Q: What does r2SCAN give for an O atom (bonded to 2 In and 1 Zn at 1.90 to 2.22 Å) in In-Zn-O in the amorphous phase (In:Zn at. ratio 5:1) (pristine structure from quench run 6) (remark: such values missed their lab check; a learned potential made the glass)?
A: The oxygen-17 quadrupolar coupling C_Q is 4.56 MHz and the η<sub>Q</sub> is 0.64.

Task: estimate the r2SCAN result for an O atom (bonded to 1 In and 2 Ga; 2.87 Å from the defect) at an O vacancy holding two H (charge 0; as two H on metals; the missing O was bonded to 1 In and 2 Ga; nearest metals Ga at 1.9 Å, Ga at 2.0 Å, In at 2.5 Å, In at 3.1 Å and In at 3.3 Å) in In-Ga-O in the amorphous phase (In:Ga at. ratio 2:1) (remark: such values missed their lab check; a learned potential made the glass).
Answer: oxygen-17 quadrupolar coupling C_Q 5.47 MHz and η<sub>Q</sub> 0.42

Q: What does LAK on r²SCAN geometries give for an O atom (bonded to 2 Ga and 1 Zn; 3.86 Å from the defect) at interstitial H (charge -1; as H on metal; nearest metals Zn at 1.6 Å, Ga at 1.7 Å, Ga at 3.0 Å, Ga at 3.1 Å and Ga at 3.6 Å) in Ga-Zn-O in the amorphous phase (Ga:Zn at. ratio 5:1) (remark: such values missed their lab check; a learned potential made the glass; usually not the lowest form at this charge)?
A: The oxygen-17 quadrupolar coupling C_Q is 3.83 MHz.

Task: estimate the r2SCAN result for an O atom (bonded to 3 Ga at 1.86 to 1.90 Å) (the 2nd highest in coupling of 4 such) in amorphous Ga2O3 (defect-free, quenched sample 7) (remark: such values missed their lab check; a learned potential made the glass).
Answer: oxygen-17 quadrupolar coupling C_Q 6.02 MHz and η<sub>Q</sub> 0.22

Q: What does HSE06 on r²SCAN geometries give for an O atom (bonded to 3 In and 1 Zn; 3.06 Å from the defect) at interstitial H (charge -1; as H on metal; nearest metals Zn at 1.7 Å, In at 1.8 Å, In at 2.8 Å, In at 2.8 Å and Ga at 3.4 Å) in amorphous In-Ga-Zn oxide (In:Ga:Zn = 3:1:2) (remark: such values missed their lab check; a learned potential made the glass; usually not the lowest form at this charge; the sign means little, as η is near 1)?
A: The oxygen-17 quadrupolar coupling C_Q is 1.85 MHz.

Q: What does r2SCAN give for an O atom (bonded to 3 Ga; 2.85 Å from the defect) at an O vacancy (charge +2; the missing O was bonded to 1 In and 2 Ga; nearest metals Ga at 2.4 Å, In at 2.5 Å, Ga at 3.4 Å, In at 3.4 Å and Ga at 3.4 Å) in amorphous mixed oxide of indium, gallium and zinc in the atomic proportions 2:3:1 (remark: such values missed their lab check; a learned potential made the glass; includes a lasting rearrangement of the glass)?
A: The oxygen-17 quadrupolar coupling C_Q is 6.14 MHz and the η<sub>Q</sub> is 0.06.

Q: What does LAK on r²SCAN geometries give for an O atom (neighbours Ga at 1.86 Å (which has 4 O), Zn at 1.95 Å (3 O), Zn at 2.10 Å (4 O), Zn at 2.13 Å (4 O); 2.48 Å from the defect) at an O vacancy holding one H (charge +1; as H on metal; the missing O was bonded to 2 Ga and 1 Zn; nearest metals Zn at 1.9 Å, Ga at 2.0 Å, Ga at 2.5 Å, Ga at 3.1 Å and Ga at 3.2 Å) in Ga-Zn-O in the amorphous phase (Ga:Zn at. ratio 2:1) (remark: such values missed their lab check; a learned potential made the glass)?
A: The oxygen-17 quadrupolar coupling C_Q is -2.75 MHz and the η<sub>Q</sub> is 0.62.

Q: What does r2SCAN give for an O atom (bonded to 2 In and 2 Zn; to 2 In and 1 Zn without the defect; 3.53 Å from the defect) at interstitial H (charge +1; as a hydroxyl; nearest metals Zn at 2.3 Å, Zn at 2.5 Å, In at 2.7 Å, In at 2.7 Å and In at 2.7 Å) in amorphous In-Zn oxide (In:Zn = 1:2) (remark: such values missed their lab check; a learned potential made the glass)?
A: The oxygen-17 quadrupolar coupling C_Q is -2.59 MHz and the η<sub>Q</sub> is 0.86.